| formula | space group | case | theory | δIS (Sb, rel. to InSb) [mm/s] | e²qQ for Sb [mm/s] | Vzz at the Sb nucleus [×10²¹ V/m²] | EFG asymmetry parameter η at the Sb site |
|---|---|---|---|---|---|---|---|
| CsSb(SO₄)F₂ | Pna2₁, no. 33 | Mössbauer hyperfine parameters of 121Sb | DFT-r2SCAN | -6.31 | 16.73 | -38.2 | 0.24 |
| Ti₅In₂Sb | I4/mmm, no. 139 | Mössbauer hyperfine parameters of 121Sb | DFT-r2SCAN | 3.11 | 0.47 | -1.08 | 0.00 |
| Ca₂Pt₄Ga₃Sb | P4̄m2, no. 115 | Mössbauer hyperfine parameters of 121Sb | DFT-r2SCAN | 1.63 | 4.58 | -10.4 | 0.00 |
| BaRh₂Sb | R3̄m, no. 166 | Mössbauer hyperfine parameters of 121Sb | r2SCAN+rVV10 | 2.44 | -3.69 | 8.41 | 0.00 |
| SrPdSnSb | Cmcm, no. 63 | Mössbauer hyperfine parameters of 121Sb | r2SCAN+rVV10 | -0.48 | -11.91 | 27.2 | 0.84 |
| Ba₆Bi₂SbP | P2₁/c, no. 14 | Mössbauer hyperfine parameters of 121Sb | r2SCAN+rVV10 | 0.99 | -3.27 | 7.46 | 0.39 |
| SrPd₂SnSb | P4/nmm, no. 129 | Mössbauer hyperfine parameters of 121Sb | DFT-r2SCAN | 1.32 | -1.87 | 4.27 | 0.00 |
| CsMgSbS₃ | P2₁/m, no. 11 | Mössbauer hyperfine parameters of 121Sb | r2SCAN+rVV10 | -6.96 | 9.55 | -21.8 | 0.05 |
| Y4Sn2Sb | I-42d | 121Sb Mössbauer spectrum | DFT-r2SCAN | 1.47 | -4.18 | 9.53 | 0.00 |
| Ba4SbAsCl2 | P2/m | 121Sb Mössbauer spectrum | r2SCAN+rVV10 | 1.16 | -2.59 | 5.91 | 0.19 |
| Ti₅Ge₂Sb₂ | Cmce, no. 64 | Mössbauer hyperfine parameters of 121Sb | DFT-r2SCAN | 1.43 | -3.80 | 8.66 | 0.69 |
| SrCa₈Sb₆ | R3̄, no. 148 | Mössbauer hyperfine parameters of 121Sb | r2SCAN+rVV10 | 1.49 | 1.17 | -2.66 | 0.85 |